According to DFT-LDA, rhombohedral Bi2Pb3Te6 in R-3m has an E_f of -0.30 eV per atom.

At the r²SCAN level, orthorhombic Ta2AlScO8 in Cmmm shows an E_f of -3.32 eV per atom.